{"formula": "amorphous InGaZnO4 cooled from the melt at 3 K/ps", "case": "In atom (bonded to 6 O; 3.63 Å from the defect) at interstitial H (charge -1; as a hydroxyl; nearest metals Zn at 2.3 Å, Ga at 2.3 Å, In at 2.5 Å, Ga at 2.8 Å and In at 2.8 Å)", "xc": "HSE06 on r²SCAN geometries", "remark": "such values missed their lab check, which had only other elements; a learned potential made the glass; it may ionize in a larger cell; metals trap two of the electrons, and in HSE06 such forms are almost never as stable as charge +1", "¹¹⁵In NQCC (C_Q) [MHz]": -247}